First-principles data

Calculations on $\mathrm{V_{Al}}^{0}$ (next to 3 As and 1 Sb) in hexagonal Al$_{3}$AsSb$_{2}$ (P6$_{3}$mc, no. 186) (48-atom cell, from the pure elements) with r2SCAN+D4 (remark: doubtful: it includes the strain energy of another functional's geometry) yield a defect formation energy of 3.52 eV.

With r²SCAN, we obtain for Cu substituting for Sn in PbSnS2 (R-3m) (12.5% Cu) a unit cell dimension a of 4.172 angstrom, a c of 40.57 angstrom, an average distance from the dopant site to its 6 nearest neighbors of 2.671 angstrom and a per-atom volume change ΔV/V$_{0}$ of -0.425 %.

Calculations on rhombohedral Zn$_{3}$Cu$_{4}$ (R$\bar{3}$, no. 148) with r2SCAN+rVV10 yield a density of states N(E) averaged over approximately E$_{F}$ ± 0.4 eV of 0.248 states/eV per atom.

With HSE06, we obtain for the (100) surface of FrGaSSe (P-1) (11.1 Å film) a surface energy γ of 0.32 J m⁻².

With r²SCAN, we obtain for $\mathrm{In_{Al}}^{0}$ (site 2 of 5) in orthorhombic Al$_{5}$In$_{2}$AsSb$_{6}$ (Imm2, no. 44) (28-atom cell, from the pure elements) a defect formation energy of 0.11 eV.

Calculations on I substituting for S (next to 1 Ca and 3 Mo) in CaMo6S8 (R-3) (6.25% I) with r²SCAN yield a c of 11.04 angstrom, an average distance from the dopant site to its 4 nearest neighbors of 2.908 angstrom and a per-atom volume change ΔV/V$_{0}$ of 6.430 %.

With LDA, we obtain for hexagonal Hf$_{2}$CSi (P6$_{3}$/mmc, no. 194) (remark: doubtful: it includes the strain energy of another functional's geometry) a ΔH$_{f}$ of -0.86 eV atom⁻¹.

Calculations on the (010) surface of Y3Si (Pnma) (13.6 Å film) with HSE06 (remark: doubtful: it includes the strain energy of another functional's geometry) yield a surface energy γ of 1.14 J m⁻².